Simulation summary

Cu2GaAlSe4 (space group I-42m)
functional: PBEsol
remark: doubtful: the gap is so narrow that the bands may be inverted
electron band mass: 0.05 m_e